{"formula": "Pa-Sn compound PaSn4", "sg": "I4/m", "xc": "DFT (PBEsol)", "magnetic moment per atom [μ_B/atom]": 0.00}
{"formula": "NdNiGe2 (neodymium nickel germanide)", "sg": "Cmcm", "xc": "r2SCAN meta-GGA", "shear elastic modulus [GPa]": 54, "tensile modulus [GPa]": 139}